Calculated properties

[ωB97M-V//ωB97X-D3(BJ)] Si(SiH3)Cl2⁻ + Cl dissociation channel of electron attachment to an isolated Si(SiH3)Cl3 molecule (remark: not checked against measurements): 0 K thermochemical threshold energy = 2.11 eV
[PBE0-D3(BJ)/SMD//B3LYP-D4] Al–As bond scission in AlCl2(H2O)-AsH2, a molecular model of AlAs, via acidic hydrolysis with H3O⁺ in water, 3 further explicit waters, etchant at 1 mol/L, hydrolysis (remark: this method missed its lab check; includes the metal's uptake of water; the metal may hold too few waters): ΔGRC relative to isolated reactants (T = 25 °C) = 13.4 kJ mol⁻¹, free energy of TS1 (H transfer) relative to isolated reactants at 25 °C = 28.5 kJ mol⁻¹, ΔG of INT relative to isolated reactants at 25 °C (bond uncleaved, no new non-water ligand on the metal) = -45.9 kJ mol⁻¹, relative free energy of the product complex (PC) at 25 °C, with the sum of the isolated reactants set to zero = -61.0 kJ mol⁻¹
[rev-vdW-DF2] Mo(cyclo[C(CHCH3)CHCHCHCHCH])(PhEt) adsorbed on Mo(110), PhEt: ethylbenzene (remark: this method missed its lab check): formation energy w.r.t. Mo(s) + CH4(g) + H2(g) = 11.32 eV
[r2SCAN+rVV10] clean (0001) facet of Ru, reaction [C2H3O2]* + AlMe2(OiPr) → Me* + [C2H3O2]AlMe(OiPr)* (AlMe2(OiPr) = isopropoxodimethylaluminium) at a full inhibitor layer of acetic acid (bound by AcOH → C2H3O2* + ½ H2; 7.6 per nm²), 1.57 nm² cell: qB(reacting Ru, TS) from Bader charge analysis = 0.17 e, qB(reacting O, TS) from Bader charge analysis = -1.26 e, qB(reacting Al, TS) from Bader charge analysis = 2.48 e, qB(reacting C, TS) from Bader charge analysis = -0.46 e
[DLPNO-CCSD(T)/CBS//B3LYP-D4 plus ωB97M-V/SMD solvation] Si nitride Si-N bond cleavage by F⁻ (Si(OH)2F-NHSiH3 cluster, water as solvent), 3 further explicit waters, etchant at 1 mol/L, associative path (remark: this method missed its lab check): relative free energy of the product complex (PC) at 25 °C, with the sum of the isolated reactants set to zero = -22.8 kJ mol⁻¹
[vdW-DF2] EtOH adsorbed on bare cubic TaN(100), distorted, coverage 0.65 per nm², intact (remark: the thin slab distorts; the surface is metastable, as it has a lower form): shortest O-Ta bond length between adsorbate and surface = 2.29 Å
[PBEsol (partly with r2SCAN force constants) + T-matrix and Boltzmann transport] 4H-SiC in P63mc, Er atom occupying a C lattice site, 4H polytype, quasi-cubic (k) C site, charge +3, Er relaxed off the site, like an interstitial beside a vacancy, no free-carrier scattering, averaged over directions (remark: the same calculation in r2SCAN missed its lab check on dopants that give free carriers; the defect's scattering is probably a little low; from a small supercell, whose images affect the defect strongly; sensitive to a small gap between the defect's levels): κL at room temperature with 1 × 10¹⁷ defects/cm³ = 418 W/(m K), lattice thermal conductivity κL (300 K, 1e18 defects/cm³) = 374 W/(m K), kL (300 K, defect conc. 1e19 cm⁻³) = 235 W/(m K), phonon thermal conductivity at room temperature and a defect density of 1 × 10²⁰ cm⁻³ = 84.3 W/(m K)
[HSE06 on r2SCAN geometries] Si(111) with one chemisorbed chlorine atom on every atop site, recoil ejection of Cl from the surface, kick along the outward normal to the Cl atom, which has 1 Cl-Si bond to the surface and is outermost, 1.15 nm² cell at 0 K (remark: the same calculation in r2SCAN missed its lab check on differences between elements' cohesive energies): vertical dissociation energy for removing a neutral chlorine atom at fixed geometry = 3.99 eV
[B2GP-PLYP-D3(BJ)//ωB97X-D3(BJ)] gas-phase electron-impact dissociative ionization SiCl2(CO) + e⁻ → Cl⁺ + SiCl(CO) + 2e⁻ (remark: not checked against measurements): 0 K thermochemical threshold energy = 16.67 eV
[RPBE//rev-vdW-DF2] SiH3Cl* → SiH2Cl* + H* on Si-terminated C54-TiSi2(111) (8.8 preadsorbed Si/nm²), 1.36 nm² cell: reverse activation barrier from the separately adsorbed products = 1.58 eV, Ea,app (from the gas-phase reactant) = 1.26 eV
[ωB97M-V//r2SCAN+rVV10] amorphous GaF3 (a-GaF3), reaction GaCl2* + F* → Ga vacancy + GaFCl2(g) at a top Ga atom (originally bonded to 5 F), 1.39 nm² cell (remark: not checked against measurements; a state may be metastable; one site of one small amorphous model): energy required for desorption of the etch product = 2.67 eV
[ωB97M-V//ωB97X-D3(BJ)] the gas-phase ion-pair formation e⁻ + Hf(MeCp)2Me → Hf(MeCp)2⁺ + CH3⁻ + e⁻ (remark: not checked against measurements): 0 K thermochemical threshold energy = 8.37 eV
[r2SCAN on HSE06 geometries] zinc-blende GaAs in F-43m, P on Ga's site, charge +1, spin 1/2, about C3v symmetry, nucleus: As with 1 P at 2.42 Å and 3 Ga at 2.50 Å, 3.96 Å from the atom with the most spin: quadrupole coupling constant e²qQ/h of ⁷⁵As = 148 MHz, Voronoi atomic spin population ρ = 0.084 electrons
[HSE06 ΔSCF on r2SCAN+rVV10 geometries] α-cristobalite SiO2(101) with 4.9 Q³ silanols/nm², C atom (in C4H13N2Sn; bonded to 3 H and N; one of 4 alike) of the adsorbed product of the step O-Sn(NMe2)3* → O-SnH(NMe2)2* + MeN=CH2 (earlier: Sn(NMe2)4 binds at O-H and loses NMe2 as HNMe2), coverage 0.61 per nm² (remark: not checked against measurements; the product may have lower forms): carbon 1s binding energy minus that of carbon bonded to 3 hydrogen atoms and one nitrogen atom in gaseous Sn(NMe2)4 = 0.67 eV
[ωB97M-V without VV10//ωB97X-D3(BJ)] gaseous MoCl3(NH2), name: amidotrichloromolybdenum: net dipole moment = 3.52 D
[ωB97M-V//ωB97X-D3(BJ)] dissociative electron attachment to gas-phase WI5 yielding I⁻ and WI4 (remark: not checked against measurements): 0 K thermochemical threshold energy = -1.99 eV